a substrate-free ZrO2 film 8 cation layers thick, cut parallel to the (110) plane of the monoclinic P21/c crystal (with 1 × (O replaced by 2 F) on each face per 39 Å² cell) was studied in r2SCAN+rVV10 (remark: not checked against measurements; the k-mesh can miss a band edge), where its E_vac − E_VBM averaged over both surfaces equals 8.28 eV, its electron affinity χ (two-surface average) equals 4.03 eV and its calculated bandgap (counting any surface states) equals 4.25 eV.
Within HSE06 on r2SCAN+rVV10 geometries, a substrate-free Hf0.5Zr0.5O2 film 2 cation layers thick, cut parallel to the (100) plane of the monoclinic P21/c crystal (Hf and Zr in alternate planes, bare) (remark: this method missed its lab check; the k-mesh can miss a band edge) is found to have a bulk-referenced ionization potential (average of the two surfaces) of 8.33 eV.